compound, system, method, remark, result
amorphous SiO2 surface bearing 4.1 OH groups per nm², "reaction MoF6 → MoF5* + F* at a full inhibitor layer of trimethoxy(propyl)silane (bound by Si(nPr)(OMe)3 + H* → SiC5H13O2* + CH4O; 2.8 per nm²), 10 Pa gas pressure, 1.45 nm² cell", transition-state theory on r2SCAN+rVV10, "not checked against measurements; an inhibitor lifts off the surface, over an unknown barrier; an unconfirmed saddle; includes a rearrangement of the surface; one patch of a glass that a learned potential made; the slab has a lower form; with estimated vibrations", log10 of the prefactor of the reaction from the adsorbed state in s⁻¹ (400 °C) 12.4; log10 of the rate constant of the reaction from the adsorbed state in s⁻¹ (400 °C) 1.9
clean (0001) facet of Ru, "reaction [C2H3O2]* + Ru(chd)(CO)3 → [C2H3O2]Ru(chd)(CO)2* + CO (Ru(chd)(CO)3 = tricarbonyl(1,3-cyclohexadiene)ruthenium) at a full inhibitor layer of acetic acid (bound by AcOH → C2H3O2* + ½ H2; 7.6 per nm²), less one molecule per cell,, 10 Pa gas pressure, 1.57 nm² cell", transition-state theory on r2SCAN+rVV10, "not checked against measurements; from a constrained structure, not a true saddle; with estimated vibrations", log10 of the prefactor of the reaction from the adsorbed state in s⁻¹ (250 °C) 10.2; log10 of the rate constant of the reaction from the adsorbed state in s⁻¹ (250 °C) -11.5
clean (111) facet of Cu, "reaction RuO4 → RuO4* (between the inhibitors) at a full inhibitor layer of butylphosphonic acid (bound by BuPO3H2 → PC4H10O3* + ½ H2; 5.4 per nm²), less one molecule per cell,, 10 Pa gas pressure, 1.48 nm² cell", transition-state theory on r2SCAN+rVV10, "not checked against measurements; from a constrained structure, not a true saddle; the adsorbed precursor is ionized, so this holds only at about one per cell; the inhibitors move aside, over an unknown barrier; the reference layer relaxed to a lower form; the top may be a constrained point on the way into the layer; with estimated vibrations", log10 of the prefactor of the reaction from the adsorbed state in s⁻¹ (250 °C) 12.1; log10 of the rate constant of the reaction from the adsorbed state in s⁻¹ (250 °C) 7.0
bare TiN(100), "reaction [C6H6N]* + Ru(PhEt)(Et-chd) → [C6H6N]Ru(PhEt)* + Et-chd (Ru(PhEt)(Et-chd) = (1-ethyl-1,4-cyclohexadiene)(ethylbenzene)ruthenium) at a full inhibitor layer of aniline (bound by aniline → C6H6N* + ½ H2; 4.5 per nm²), 1.78 nm² cell, gas at 10 Pa", transition-state theory on r2SCAN+rVV10, "not checked against measurements; from a constrained structure, not a true saddle; its electronic state is in doubt; with estimated vibrations", log10 of the prefactor of the reaction from the adsorbed state in s⁻¹ (250 °C) 13.9; log10 of the rate constant of the reaction from the adsorbed state in s⁻¹ (250 °C) -46.1
amorphous Si3N4 with surface densities of 4.3 NH2 and 4.3 NH per nm², "reaction RuO4 → RuO4* (in which the surface's Si-N bond parts) at a full inhibitor layer of trichloro(propyl)silane (bound by Si(nPr)Cl3 + H* → SiC3H7Cl2* + HCl; 2.6 per nm²), less one molecule per cell,, 10 Pa gas pressure, 1.16 nm² cell", transition-state theory on r2SCAN+rVV10, "not checked against measurements; a structure isn't fully relaxed; from a constrained structure, not a true saddle; its edge-sharing tetrahedra may be unusually reactive; its electronic state is in doubt; one patch of a glass that a learned potential made; the slab has a lower form; with estimated vibrations", log10 of the prefactor of the reaction from the adsorbed state in s⁻¹ (250 °C) 12.3; log10 of the rate constant of the reaction from the adsorbed state in s⁻¹ (250 °C) -22.3
clean (110) facet of Mo, "reaction Mo(NtBu)2(NMe2)2 → Mo(NtBu)(NMe2)2* + NtBu* (Mo(NtBu)2(NMe2)2 = bis(tert-butylimido)bis(dimethylamido)molybdenum) at a full inhibitor layer of aniline (bound by aniline → C6H6N* + ½ H2; 2.6 per nm²), less one molecule per cell,, 10 Pa gas pressure, 1.54 nm² cell", transition-state theory on r2SCAN+rVV10, not checked against measurements; with estimated vibrations, log10 of the prefactor of the reaction from the adsorbed state in s⁻¹ (250 °C) 9.5; log10 of the rate constant of the reaction from the adsorbed state in s⁻¹ (250 °C) -4.6
amorphous HfO2 surface bearing 6.7 OH groups per nm², "reaction [C5H7O2]* + Hf(MeCp)2Me(OMe) → Me* + [C5H7O2]Hf(MeCp)2(OMe)* (Hf(MeCp)2Me(OMe) = methoxo(methyl)bis(methylcyclopentadienyl)hafnium) at a full inhibitor layer of acetylacetone (enol) (bound by Hacac + OH* → C5H7O2* + H2O; 3.3 per nm²), less one molecule per cell,, 10 Pa gas pressure, 1.19 nm² cell", transition-state theory on r2SCAN+rVV10, not checked against measurements; one patch of a glass that a learned potential made; with estimated vibrations, log10 of the prefactor of the reaction from the adsorbed state in s⁻¹ (250 °C) 10.8; log10 of the rate constant of the reaction from the adsorbed state in s⁻¹ (250 °C) -12.4
clean (110) facet of W, "reaction HfCl4 → HfCl3* + Cl* at a full inhibitor layer of benzaldehyde (bound by benzaldehyde → C7H5O* + ½ H2; 2.0 per nm²), less one molecule per cell,, 10 Pa gas pressure, 1.48 nm² cell", transition-state theory on r2SCAN+rVV10, not checked against measurements; with estimated vibrations, log10 of the prefactor of the reaction from the adsorbed state in s⁻¹ (250 °C) 13.1; log10 of the rate constant of the reaction from the adsorbed state in s⁻¹ (250 °C) 11.9
amorphous Al2O3 surface bearing 7.2 OH groups per nm², "reaction O-H* + Ru(tmm)(CO)3 → O-Ru(CO)3(tmm·H)* (Ru(tmm)(CO)3 = tricarbonyl(trimethylenemethane)ruthenium) at a full inhibitor layer of butylphosphonic acid (bound by BuPO3H2 + OH* → PC4H10O3* + H2O; 5.4 per nm²), 10 Pa gas pressure, 1.11 nm² cell", transition-state theory on r2SCAN+rVV10, "not checked against measurements; a structure isn't fully relaxed; from a constrained structure, not a true saddle; one patch of a glass that a learned potential made; the reference layer relaxed to a lower form; the slab has a lower form; with estimated vibrations", log10 of the prefactor of the reaction from the adsorbed state in s⁻¹ (250 °C) 12.0; log10 of the rate constant of the reaction from the adsorbed state in s⁻¹ (250 °C) -118.1